tetragonal Ag2Rh4Sc2B (I4/mmm) by MACE-MPA-0 (machine-learned potential) => lowest optical phonon at the zone centre (negative if imaginary) 64.85 cm⁻¹
hexagonal AlRuNb4C2 (P-6m2) by PBEsol => computed band gap 0.00 eV